Computed values

Calculations on a copper substitutional on magnesium (Cu_Mg) in chalcopyrite MgSiAs2 (1/16 substitution) with GGA-PBEsol yield a substitution energy of 1.70 eV.
With TPSS, we obtain for a tellurium substitutional on phosphorus (Te_P) (site 2 of 5) in In6P5As (Pm, No. 6) (1/10 substitution) (remark: doubtful: it includes the strain energy of another functional's geometry) a substitution energy of 0.56 eV.
With r²SCAN, we obtain for a thallium substitutional on indium (Tl_In) in In2SbBi (P-4m2, No. 115) (1/16 substitution) a substitution energy of 0.61 eV.
With MACE-MPA-0 (machine-learned potential), we obtain for an antimony substitutional on phosphorus (Sb_P) in EuAgP (P6_3/mmc, No. 194) (1/8 substitution) a substitution energy of 0.39 eV.
With r2SCAN+D3(BJ)-ATM, we obtain for an indium substitutional on copper (In_Cu) in delafossite CuAlO2 (R-3m, No. 166) (1/7 substitution) a substitution energy of 0.88 eV.
Calculations on Cd substituting for Ag (site 2 of 4) in Ag9Ga2Sn (P4/mmm) (1 in 18) with HSE06 (remark: doubtful: it includes the strain energy of another functional's geometry) yield a substitution energy of -0.08 eV.
Calculations on an iron substitutional on manganese (Fe_Mn) in Mn2B (I4/mcm, No. 140) (1/16 substitution) with LDA (remark: doubtful: it includes the strain energy of another functional's geometry) yield a substitution energy of 0.22 eV.
Calculations on a gold substitutional on copper (Au_Cu) (site 3 of 3) in Ca2Cu4AlGe3 (C222, No. 21) (1/12 substitution) with r²SCAN yield a substitution energy of -0.53 eV.